Computed values

Within DD-RSH-CAM, Al$_{2}$GeMgN$_{4}$ [I-42m, No. 121] is found to have a calculated E$_{gap}$ of 5.36 eV.
Within GGA-PBEsol, the Cu-Al compound Cu$_{5}$Al [Cmmm, No. 65] is found to have a DOS within ~0.2 eV of E$_{F}$ of 0.299 states/eV per atom, a polycrystalline shear modulus in the Voigt-Reuss-Hill approximation of 52.84 GPa, a Hill Young's modulus E$_{H}$ of 142.5 GPa, a VRH Poisson's ratio of 0.349, a longitudinal sound velocity v$_{l}$ (polycrystalline) of 5.293 km/s and a v$_{t}$ (polycrystal) of 2.551 km/s.
Hg$_{3}$PbS$_{2}$Te$_{2}$ [R3m, No. 160] was studied in vdW-DF2 (remark: doubtful: differences from other cells or methods may come from unequal k-meshes, smearings or other settings; without LO-TO splitting), where its ω$_{max}$(Γ) equals 193 cm^-1.
Within HSE06, ordered Cd$_{0.75}$Hg$_{0.25}$Se [I-42m, No. 121] is found to have a calculated E$_{gap}$ of 1.04 eV.